Simulation summary

Formula  Space group  Functional  Remark  Excess enthalpy over a mechanical mixture of Fm3̄m CrRu₂Sn and Fm3̄m CrRu₂Be [meV per atom]  GH [GPa]  Hill-averaged Young's modulus [GPa]  Highest phonon frequency at q = 0 for the cell used in the calculation [cm-1]  Poisson's ratio from the Hill-averaged bulk and shear moduli  Polycrystalline longitudinal sound velocity [km/s]
Sn₃BeRu₈Cr₄  No. 221  DFT-PBEsol  not the ground state  44.88  102.4  269.0  375.1  0.313  6.025